crystal; case; method; remark; isotropic ²⁷Al hyperfine coupling a [MHz]; axial ²⁷Al hyperfine coupling b (A∥ = a + 2b) [MHz]
sapphire (Al2O3); C dopant on an O site, charge 0, spin 1, about C2 symmetry, nucleus: Al with 5 O at 1.83 to 2.06 Å and 1 C at 2.09 Å, 2.09 Å from the atom with the most spin, mean of 2 alike; DD-PBE0 on HSE06 geometries; the isotropic part lacks core polarization; 38.1; 6.46
2H-AlN; C at an interstitial site, charge 0, spin 1, about Cs symmetry, nucleus: Al with 4 N at 1.92 to 1.96 Å, 2.49 Å from the atom with the most spin; r2SCAN on HSE06 geometries; "the ground state is unsure; the isotropic part lacks core polarization"; -3.41; 1.67